HSE06@PBE gives an ultrathin sheet of arsenic(III) selenide [P2₁/c] (thickness of 2 layers) an E_vac − E_VBM of 5.52 eV. TPSS predicts that the (100) facet of ordered Cd₀.₅Hg₀.₅Te [Pmn2₁] (thickness t = 6.9 Å) (remark: doubtful: it includes the strain energy of another functional's geometry) has a specific surface energy of 0.11 J/m^2. HSE06@PBE gives the (101̄0) facet of 6H-zinc(II) sulfide (thickness t = 7.5 Å) a theoretical VBM–CBM gap of 2.19 eV. In the lab, bulk ZnS (6H, P63mc) shows a band gap of 3.84 eV. GGA-PBEsol gives the (001) facet of lithium silver fluoride (LiAgF₄) [P2₁/c] (thickness t = 8.1 Å) an average nearest-neighbor distance of 1.855 Å, a geometric slab thickness excluding atomic radii of 7.281 Å and a shortest interatomic distance d_min of 1.788 Å. PBEsol+U predicts that lead substituting for indium in 2H delafossite copper indium oxide (1 out of 8) (remark: doubtful) has a net μ_spin per cell of 0.000 μB and a highest spin moment of any atom of 0.000 μB. GGA-PBEsol predicts that the (100) facet of ordered Ba₀.₅Sr₀.₅Zr₀.₅Ti₀.₅O₃ [I4̄] (thickness t = 11.4 Å) has an average nearest-neighbor distance of 2.058 Å, a geometric slab thickness excluding atomic radii of 10.61 Å and a shortest interatomic distance d_min of 1.759 Å. GGA-PBE predicts that ordered In₀.₇₅Al₀.₂₅N [Cm] has a mean interatomic distance between indium and its 4 nearest neighbouring atoms of 2.166 Å. AM05 gives the (112̄0) facet of lead cadmium tin telluride (PbCdSnTe₃) [P3m1] (thickness t = 4.4 Å) an E_vac − E_VBM of 4.82 eV.